At the CAM-B3LYP level, a substitutional iron impurity at the silicon site ($\mathrm{Fe_{Si}}$) in chalcopyrite zinc silicon arsenide (space group I$\bar{4}$2d, no. 122) (1 of 8 replaced) shows a cell spin magnetic moment of 4 μ_B and a maximum spin magnetic moment on a single atom of 3.650 μ_B.
According to GGA-PBEsol, a neutral sulfur monovacancy ($\mathrm{V_{S}}$) (next to 6 Ba) in Ba$_{3}$SnS$_{4}$ (space group Pmm2, no. 25) (periodic cell with 32 atoms) (remark: doubtful: the moment doesn't fit the electron count, so bands are partly filled on this k-mesh) has a cell spin magnetic moment of 0.892 μ_B and a maximum spin magnetic moment on a single atom of 0.028 μ_B.
At the r²SCAN+D3(BJ) level, a neutral antimony monovacancy ($\mathrm{V_{Sb}}$) in Rb$_{4}$Au$_{2}$SbBi (space group Amm2, no. 38) (periodic cell with 32 atoms) (remark: doubtful) shows a cell spin magnetic moment of 1 μ_B.
At the mBEEF level, a substitutional sulfur impurity at the chlorine site ($\mathrm{S_{Cl}}$) (2-fold site) in KMnCl$_{3}$ (potassium manganese chloride) (space group I4/mcm, no. 140) (1 of 24 replaced) shows a cell spin magnetic moment of 0.999 μ_B and a maximum spin magnetic moment on a single atom of 4.537 μ_B.
At the r²SCAN level, a neutral Li vacancy (site 1 of 3) in Li3VOF5 (space group P1) (30-atom cell) shows a cell spin magnetic moment of 2 μ_B and a maximum spin magnetic moment on a single atom of 0.684 μ_B.
At the LDA level, Te substituting for I in Bi2Se2ClI (space group P3m1) (1 in 4) (remark: doubtful) shows a cell spin magnetic moment of 0.493 μ_B and a maximum spin magnetic moment on a single atom of 0.113 μ_B.
At the r²SCAN level, a substitutional bromine impurity at the tellurium site ($\mathrm{Br_{Te}}$) in Li$_{8}$N$_{2}$Te (space group I4$_{1}$md, no. 109) (1 of 4 replaced) shows a cell spin magnetic moment of 1 μ_B and a maximum spin magnetic moment on a single atom of 0.053 μ_B.
At the r²SCAN+rVV10 level, a substitutional lanthanum impurity at the strontium site ($\mathrm{La_{Sr}}$) in Sr$_{2}$FeAuO$_{6}$ (space group R$\bar{3}$, no. 148) (1 of 6 replaced) (remark: not the ground state) shows a cell spin magnetic moment of 14 μ_B and a maximum spin magnetic moment on a single atom of 3.728 μ_B.